DFT results

CaMgWMoO₈ (I-4, no. 82) by RPBE (remark: doubtful: it includes the strain energy of another functional's geometry) -> mixing enthalpy with respect to C2 Ca₂WMoO₈ and C2 Mg₂WMoO₈ 59.67 meV atom⁻¹